| Formula | Space group | System | Theory | Remark | Formation energy [eV/atom] |
|---|---|---|---|---|---|
| WAu₄ | I4/m | - | PBEsol | - | 0.37 |
| Ti₂CrN | R3m | - | PBEsol | - | -0.81 |
| Ba2CaMgCd2N2As2 | Cm | - | r2SCAN | - | -0.73 |
| LaAg₂AlPb | I4mm | I4mm atomic arrangement with 50% mixed pairs | N12 | doubtful: it includes the strain energy of another functional's geometry | -0.29 |